We ran r²SCAN on r²SCAN+rVV10 geometries on a surface Ti atom (bonded to 5 N, and to N of the adsorbate; level with the adsorbate-free surface's top heavy atom; one of 3 alike) beside adsorbed atomic N on clean TiN(100) slab (coverage 0.86 × 10¹⁴ cm⁻²) (remark: a bond of the surface opens) and found that its net Bader charge of the titanium atom in the ground state is 1.86 e, its net Bader charge of the core-ionized titanium atom, core-hole charge included is 1.49 e and its full span of initial-state Ti 2p3/2 XPS shifts within the set of like atoms (highest − lowest) is 0.18 eV.
When a Ti atom (in Cl2HOTi; bonded to O and 2 Cl, and to 2 O of the surface) of the adsorbed product of the step O-TiCl3* + H2O → O-TiCl2(OH)* + HCl (earlier: TiCl4 binds at O-H and loses Cl as HCl) on hydroxylated anatase TiO2(001), with 4.7 terminal OH per nm² (coverage 0.78 per nm²) is calculated with r²SCAN on r²SCAN+rVV10 geometries (remark: the real surface's full reconstruction is left out; the product may have lower forms; less sure, as electrons probably drifted into a level that the hole pulls down), the net Bader charge of the core-ionized titanium atom, core-hole charge included is 1.96 e and the Bader electrons gained by the adsorbate upon core-hole creation (overestimates the charge transfer) is 0.58.